{"compound": "K2NiF4-type dibarium stannate", "system": "ε_biax = +3% in the (001) plane", "method": "PBEsol", "E_strained − E_unstrained [meV/atom]": 15.74, "average in-plane normal stress (+ tensile, − compressive) [GPa]": 4.974}
{"compound": "BaCaYNbO6", "space_group": "#216", "method": "PBE0@PBE", "computed lowest direct band-gap energy E_dir [eV]": 5.546}
{"compound": "LiMg6InO8", "space_group": "#123", "system": "ε_biax = +0.75% in the (110) plane", "method": "PBE", "CBM effective mass [m0]": 0.37}
{"compound": "ScSb3SeTe5", "space_group": "#8", "method": "PET-OMAD-S (machine-learned potential)", "remark": "doubtful: it includes the strain energy of another functional's geometry", "ΔEf [eV per atom]": -0.4}
{"compound": "Mo2S3Te", "space_group": "#31", "method": "PET-MAD-S 1.6 (machine-learned potential)", "remark": "doubtful: it includes the strain energy of another functional's geometry", "ΔEf [eV per atom]": -0.8}
{"compound": "titanium disulphide", "space_group": "#164", "method": "GFN1-xTB (tight binding)", "remark": "doubtful: it relaxed to a cell whose proportions differ from the given one's by over 8%", "near-Fermi-level density of states (DOS, window half-width ≈ 0.2 eV) [states/eV per atom]": 0.361, "average Fermi velocity [10⁵ m/s]": 1.001}
{"compound": "HfCrCN", "space_group": "#156", "method": "PW91", "remark": "doubtful: it includes the strain energy of another functional's geometry", "ΔEf [eV per atom]": -0.4}
{"compound": "WMoSe2Te2", "system": "2D sheet", "method": "r²SCAN", "remark": "doubtful: it includes the strain energy of another functional's geometry", "ΔEf [eV per atom]": -0.4}
{"compound": "tantalum(V) oxide", "space_group": "#65", "system": "ε_biax = +0.5% in the (100) plane", "method": "r²SCAN", "unit cell dimension a [Å]": 3.831, "b [Å]": 13.12, "cell parameter along the c axis [Å]": 3.884, "volumetric mass density [g/cm³]": 7.515, "avg. NN distance rNN [Å]": 1.940, "minimum distance from O to its nearest neighbors [Å]": 1.906, "measured": "unstrained Ta2O5 (β (orthorhombic)): density = 8.18 g/cm³ (296 K)"}
{"compound": "SnGa4Te7", "space_group": "#164", "system": "constrained to the GeGa4Te7 lattice", "method": "LDA", "near-Fermi-level density of states (DOS, window half-width ≈ 0.4 eV) [states/eV per atom]": 0.434}
{"compound": "Gd9W3MoP", "space_group": "#194", "method": "PBE+U", "unit cell dimension a [Å]": 9.428, "cell parameter along the c axis [Å]": 9.345}
{"compound": "SrAg2ZrTe4", "space_group": "#35", "method": "SevenNet-l3i5 (machine-learned potential)", "average volume per atom [Å³ per atom]": 33}
{"compound": "CsCd4As3", "space_group": "#166", "method": "rVV10", "near-Fermi-level density of states (DOS, window half-width ≈ 0.2 eV) [states/eV per atom]": 0.047}
{"compound": "antifluorite dimagnesium plumbide", "method": "vdW-DF-cx", "remark": "without LO-TO splitting", "top zone-centre optical mode [cm^-1]": 243}
{"compound": "TaNbN2", "space_group": "#187", "method": "TPSS", "remark": "doubtful", "near-Fermi-level density of states (DOS, window half-width ≈ 0.2 eV) [states/eV per atom]": 0.060}
{"compound": "W4SeTe7", "space_group": "P3m1", "method": "PBE", "remark": "doubtful", "CBM effective mass [m0]": 0.52}
{"compound": "Mg2Zn2S3Se", "space_group": "#38", "system": "(100)-plane biaxial strain: +2%, cell clamped out of plane", "method": "PW91", "CBM effective mass [m0]": 0.19}
{"compound": "Ta2VC3", "space_group": "#71", "system": "ε_biax = -2.4% in the (001) plane", "method": "r2SCAN+rVV10", "near-Fermi-level density of states (DOS, window half-width ≈ 0.2 eV) [states/eV per atom]": 0.400}
{"compound": "IrNi3Ge4", "space_group": "#11", "method": "PBE", "computed Eg [eV]": 0.0}
{"compound": "MnP-type iron monoarsenide", "space_group": "#62", "system": "ε_biax = +3% in the (001) plane", "method": "SCAN", "remark": "doubtful", "near-Fermi-level density of states (DOS, window half-width ≈ 0.2 eV) [states/eV per atom]": 0.088}
{"compound": "InGa2AlO6", "space_group": "#8", "method": "SevenNet-l3i5 (machine-learned potential)", "shear modulus (VRH average) [GPa]": 63.77, "VRH Young's modulus [GPa]": 166.9, "ν_VRH": 0.309, "speed of sound (longitudinal, polycrystalline) [km/s]": 6.534, "isotropic aggregate VS [km/s]": 3.437, "Debye temperature from elastic wave velocities [K]": 505.4}
{"compound": "ZrTaSi2", "space_group": "#47", "method": "PET-MAD-S 1.6 (machine-learned potential)", "remark": "without LO-TO splitting", "top zone-centre optical mode [cm^-1]": 400}
{"compound": "CsKNb2O6", "space_group": "#123", "method": "r²SCAN", "unit cell dimension a [Å]": 5.744, "cell parameter along the c axis [Å]": 4.054, "volumetric mass density [g/cm³]": 5.634, "avg. NN distance rNN [Å]": 2.194}
{"compound": "Sc3InN4", "space_group": "P4/mmm", "system": "+1% uniaxial strain along [100]", "method": "LAK", "computed lowest direct band-gap energy E_dir [eV]": 0.896}